KMgBO3 (space group P213) by derived from AMSET without the carriers' screening of phonons (r2SCAN's bands fitted to HSE06's, with spin-orbit coupling), and from the phonons' Boltzmann equation (r2SCAN) -> dimensionless figure of merit at 900 K, optimised over electron concentration, with the phonon thermal conductivity scaled from 300 K 0.145
AgZnInTe₃ (space group Cm) by strained cells' stresses (r2SCAN) -> AMSET input longitudinal modulus 66 GPa
LaIr2O6 (space group P-31m) by r2SCAN -> density 8.38 g/cc, formation energy ΔEcp relative to the most competing phases 56 meV/atom, E_coh 5.57 eV/atom
Pb₃Ga₃SbSi₂O₁₄ (space group P321) by HSE06 -> ΔEf -1.95 eV/atom
CaCuGe (space group P6̄m2), (101̄1) slab by r2SCAN -> surface formation energy 0.73 J m⁻²
Bi₅Se₈ (space group F4̄3m) by r2SCAN, from the optical spectrum -> Drude plasma energy ħω_p 0.71 eV
Tm3NiRhIn4 (space group P-6), (21-30) surface, no spin by r2SCAN+rVV10 -> surface formation energy 1.58 J m⁻²
NdFe₂P₂ (space group I4/mmm) by r2SCAN -> density 6.51 g/cc, formation energy ΔEcp relative to the most competing phases 40 meV/atom, density of states at the Fermi energy 0.39 per eV per atom
Ca7Tl2AlO2 (space group Cmmm) by vdW-DF-cx -> magnetic moment 0.00 μB per atom
MgGa₂SiN₄ (space group I4̄2m), (102) slab by r2SCAN+rVV10 -> ionisation energy 5.32 eV
CdAsP (space group I2₁2₁2₁) by r2SCAN -> a-axis lattice thermal conductivity at 300 K (r2SCAN, phonon BTE) 5.55 W/m-K, component of the lattice thermal conductivity tensor along b at 300 K (DFT-r2SCAN, BTE) 3.31 W/m-K, c-axis lattice thermal conductivity at 300 K from the Boltzmann transport equation with r2SCAN 3.85 W/m-K, Λ50 at 300 K (phonon BTE, r2SCAN) 71.6 nm, isotopically pure average lattice thermal conductivity at 300 K (r2SCAN, BTE) 4.28 W/m-K, τ_4ph⁻¹/τ_tot⁻¹ for heat-carrying modes (r2SCAN-BTE, T = 300 K) 8.4 %
russellite Bi₂WO₆, (131) slab by r2SCAN -> surface formation energy 0.61 J m⁻²